DFT results

Task: estimate the PBEsol+D3 result for tetragonal AlGaAg2S4 (I-4).
Answer: electron band mass 0.19 m0

Q: What does GGA-PBEsol give for trigonal WAlLaO6 (P312)?
A: The electron band mass is 1.17 m0.